[harmonic transition-state theory on RPBE//rev-vdW-DF2] RuCl2(CO)2(a) → RuCl2(CO)(a) + CO(a) on oxygen-precovered ruthenium (0001) at 9.8 O nm⁻², surface cell area 1.02 nm² (remark: the barrier may be too high, as the path starts above the reactants' lowest state): log10 k_fwd (s⁻¹) at 200 °C = 2.7, log10 k_fwd (s⁻¹) at 300 °C = 4.5, log10 k_fwd (s⁻¹) at 400 °C = 5.8
[harmonic transition-state theory on RPBE//rev-vdW-DF2] decomposition of the NO adsorbate to N and O adatoms on mixed Al/Ni-terminated NiAl(110): log10 k_fwd (s⁻¹) at 200 °C = 9.2, log10 k_fwd (s⁻¹) at 300 °C = 9.8, log10 k_fwd (s⁻¹) at 400 °C = 10.2, log10 of the backward rate constant in site⁻¹ s⁻¹ at 300 °C and unit coverages = -11.3